Computed values

LaNi₂Al₃ (P6/mmm, hexagonal); DFT (PBEsol); bulk modulus K 112 GPa